| Crystal | Symmetry | Case | Theory | Remark | Result |
|---|---|---|---|---|---|
| Bi4Ta2O11 | P-1 | (001) surface | r2SCAN meta-GGA | - | surface energy 0.53 J/m2 |
| double perovskite NiMnIn$_{2}$O$_{6}$(111) surface | - | - | r2SCAN+U | - | ionization energy 6.34 eV |
| trigonal Rb$_{2}$AgVCl$_{6}$ | P$\bar{3}$m1 | - | HSE06 hybrid DFT | the magnetic order is undecided | largest atomic moment 1.75 μB; magnetisation 0.00 T; lead of parallel spins over the best other order 0.0 meV per magnetic atom |
| monoclinic ordered Na$_{0.5}$Li$_{0.5}$VO$_{3}$(110) surface | C2/c | - | r2SCAN meta-GGA | - | ionization energy 8.15 eV |